DFT results

Within rev-vdW-DF2, the band of the antisymmetric Mo-Cl stretch of Cl bonded to Mo (one mode per cell) at the reacting site after the step O-MoCl4* + AlEt3 → O-MoEtCl3* + AlEt2Cl (earlier: MoCl5 binds at O-H and loses Cl as HCl) on SiO2(101) (α-cristobalite, 4.9 single silanols/nm²) (1.6 nm² per periodic cell) (remark: not checked against measurements; the product may have lower forms; less sure, as it couples to atoms that were held) is found to have an infrared intensity (per cell, field normal to the surface) of 2.9 km/mol.
The band of the Ge-Si stretch of SiH bonded to two Cl and Ge (one mode per cell) at the reacting site after the step SiH2Cl2(g) → SiHCl2* + H* (at two bonded surface atoms (bare Ge and bare Ge)) on otherwise H-covered Si(110) (1.3 nm² cell) was studied in DFT-PBEsol (remark: not checked against measurements; the product may have lower forms), where its infrared intensity (per cell, field normal to the surface) equals 0.1 km/mol.